DFT results

BLYP predicts that the (110) surface of MgNi2Al in Fm-3m (8.3 Å film) has a workfunction of 3.9 eV.
r²SCAN+SOC gives a (110)-oriented tetragonal Sc2RuSn surface in P4/mmm (9.1 Å film) a workfunction of 4.0 eV.
TM predicts that a (11-20)-oriented hexagonal SrCuGe surface in P-6m2 (12.5 Å film) has a workfunction of 3.5 eV.
r²SCAN+SOC gives a (010)-oriented monoclinic PdAg4Sn surface in C2/m (6.4 Å film) a workfunction of 4.4 eV.